Computed values

Formula & Space group & Theory & Result \\
\hline
Zn2YGdAs2O2 & P4mm & r²SCAN & distance to the next valence band of its spin 0.00 eV \\
Cs3LiCo2Br8 (cesium lithium cobalt bromide) & P-3m1 & r2SCAN+U+rVV10 & distance to the next valence band of its spin 0.01 eV \\
Ce3Si2S8Br & C2/c & r²SCAN & distance to the next valence band of its spin 0.00 eV; distance to the valence top of the other spin 0.03 eV \\
SrCaMnSe3 & Cmcm & r2SCAN+rVV10 & distance to the next valence band of its spin 0.00 eV \\
MgAgGe2O6 & C2/c & r²SCAN & distance to the next valence band of its spin 0.00 eV \\
MnFe3Te4 (manganese iron telluride) & Cm & r²SCAN & distance to the next valence band of its spin 0.29 eV \\
Ac5Nb2O12 (actinium niobium oxide) & C2/m & r²SCAN & distance to the next valence band of its spin 2.23 eV \\
PdV3O9 & C2/c & r²SCAN & distance to the next valence band of its spin 0.17 eV \\
Na2MnGa2O6 (sodium manganese gallium oxide) & C2/m & r2SCAN+U & distance to the next valence band of its spin 0.07 eV \\
Rb2PbMnCl6 (rubidium lead manganese chloride) & Fm-3m & r2SCAN+U+rVV10 & distance to the next valence band of its spin 0.35 eV \\
Rb3Sr2PuO6 (rubidium strontium plutonium oxide) & C2/m & r²SCAN & distance to the next valence band of its spin 0.00 eV \\
GdZn3As3 (gadolinium zinc arsenide) & P63/mmc & r²SCAN & distance to the next valence band of its spin 0.00 eV \\
FeGeOTe & P212121 & r²SCAN & distance to the next valence band of its spin 0.00 eV \\
CsRuBr6 (cesium ruthenium bromide) & F-43m & r2SCAN+rVV10 & distance to the next valence band of its spin 0.00 eV \\
Sr2FeInO5 (strontium iron indium oxide) & Cmc21 & r2SCAN+U & distance to the next valence band of its spin 0.00 eV \\
FeGa2Se2S2 & C2 & r²SCAN & distance to the next valence band of its spin 0.87 eV \\
NiSbF5 & P-1 & r2SCAN+U & distance to the next valence band of its spin 0.04 eV \\
chloromenite (Cu9O14Se4Cl6) & - & r²SCAN & distance to the next valence band of its spin 0.01 eV \\
Tl4CePm3S8 & R-3m & r2SCAN+rVV10 & distance to the next valence band of its spin 0.93 eV; distance to the valence top of the other spin 0.90 eV \\
YMg2Ti3S8 (yttrium magnesium titanium sulfide) & R-3m & r²SCAN & distance to the next valence band of its spin 0.06 eV \\
Na3LiNp2O6 (sodium lithium neptunium oxide) & P-1 & r²SCAN & distance to the next valence band of its spin 0.01 eV \\
KMnICl2 & P21/m & r2SCAN+U+rVV10 & distance to the next valence band of its spin 0.00 eV \\
Cu2Y4SrBaO10 & Pmc21 & r²SCAN & distance to the next valence band of its spin 0.00 eV \\
K2AsF8 & C2/m & r²SCAN & distance to the next valence band of its spin 0.26 eV; distance to the valence top of the other spin 0.48 eV \\